Formula; Case; Theory; Remark; Result
am-InGaZnO4; "In atom (with a share of the trapped electrons; neighbours O at 2.18, 2.19, 2.21, 2.24 and 2.40 Å; nearest metal In at 2.81 Å; 5.38 Å from the defect) at interstitial H (charge -1; as a hydroxyl; nearest metals Zn at 2.2 Å, Zn at 2.3 Å, Ga at 2.4 Å, In at 2.7 Å and In at 3.0 Å)"; r2SCAN; "a learned potential made the glass; it may ionize in a larger cell; metals trap two of the electrons, and in HSE06 such forms are almost never as stable as charge +1; includes a lasting rearrangement of the glass"; gain of s electrons in the atom's sphere (relative to the same atom without the defect) 0.10
bare Ru(0001) surface; "reaction [C2F3O2]* + HfCp(NMe2)3 → NMe2* + [C2F3O2]Hf(C5H5)(NMe2)2* (HfCp(NMe2)3 = (cyclopentadienyl)tris(dimethylamido)hafnium) at a full inhibitor layer of CF3COOH (bound by CF3COOH → C2O2F3* + ½ H2; 6.3 per nm²), less one molecule per cell,, 1.57 nm² cell"; r2SCAN+rVV10; "not checked against measurements; from a constrained structure, not a true saddle; the adsorbed precursor is ionized, so this holds only at about one per cell"; activation barrier (from the adsorbed state) 4.45 eV
a-SiO2 (4.1 OH/nm²); "bis(cyclopentadienyl)dihydridomolybdenum adsorbed on a full inhibitor layer of bis(dimethylamino)dimethylsilane (bound by SiMe2(NMe2)2 + H* → SiC4H12N* + C2H7N; 2.1 per nm²), less one molecule per cell,, 1.45 nm² cell, gas at 10 Pa"; transition-state theory on rev-vdW-DF2//r2SCAN+rVV10; "not checked against measurements; one patch of a glass that a learned potential made; the reference layer relaxed to a lower form; the slab has a lower form; with estimated vibrations"; log10 of the equilibrium fractional coverage by the intact molecule, ignoring reactions (250 °C) -7.4
bare amorphous HfO2; "MoCl5 adsorbed on a full inhibitor layer of butanethiol (bound by BuSH → C4H9S* + H*; 0.8 per nm²), 1.19 nm² cell"; transition-state theory on r2SCAN+rVV10; "not checked against measurements; one patch of a glass that a learned potential made; with estimated vibrations"; "Arrhenius activation energy of molecular desorption (400 °C) 2.63 eV; log10 of the prefactor of molecular desorption in s⁻¹ (400 °C) 16.8; log10 of the rate constant of molecular desorption in s⁻¹ (250 °C) -8.6; log10 of the rate constant of molecular desorption in s⁻¹ (400 °C) -2.9; log10 of the rate constant of molecular desorption in s⁻¹ (550 °C) 0.7"
0.5 ML O(3-fold hollow)/Mo(110)-(2×1); "Cl atom (in Cl3Hf; bonded to Hf, and to 2 Mo of the surface) of reacted HfCl4 (split into Cl3Hf (on Mo and O) and Cl (on Mo)), coverage 0.89 per nm²"; RPBE ΔSCF on r2SCAN+rVV10 geometries; "its lab check passed, but had no case like this; other products may be lower"; core-level Cl 2p3/2 binding energy (from the Fermi level, calibrated to one measured line) 199.01 eV
Si(111):F with one F per top Si; etch step (*Si)3Si• + XeF2(g) → (*Si)3SiF + XeF(g) (the dangling bond taking F from XeF2), 1.15 nm² cell; RPBE//r2SCAN+rVV10; "r2SCAN+rVV10 missed its lab check on barriers; no saddle was found; semilocal DFT tends to lower or remove radicals' barriers; the barrier from the intact adsorbed state is unknown"; overall barrier (largest rise from any state to a later one, desorption included) 0.00 eV
monoclinic (P21/c) HfO2 with La on 3.12% of the cation sites and Nb on 3.12% of the cation sites; stress-free, one quasi-random Hf30LaNbO64 cell; PBEsol; not checked against measurements; theoretical band gap (counting any defect levels) 3.00 eV
Al-substituting Co at the [001] symmetric tilt Σ5 (310) grain boundary in CsCl-type NiAl; substituting on the most open Al site, one solute atom per 0.78 nm²; r2SCAN; not checked against measurements; segregation energy from a substitutional site in bulk NiAl (negative if bound) 0.05 eV